Calculated properties

According to r2SCAN ΔSCF, an O atom (neighbours Zn at 1.97 Å (which has 4 O), Zn at 1.99 Å (4 O), In at 2.15 Å (4 O), In at 2.20 Å (6 O); 2.56 Å from the defect) at an O vacancy holding one H (charge +1; as H on metal; the missing O was bonded to 2 In and 1 Zn; nearest metals In at 2.0 Å, In at 2.1 Å, Zn at 2.2 Å, Zn at 3.1 Å and Ga at 3.2 Å) in amorphous InGaZnO4 of low density (5.24 g/cm³) (remark: not checked against measurements; a learned potential made the glass; without the cell's charged background, about 0.2 eV higher per unit of positive charge) has a ΔBE(O 1s) relative to the O mean in the defect-free film of 0.11 eV.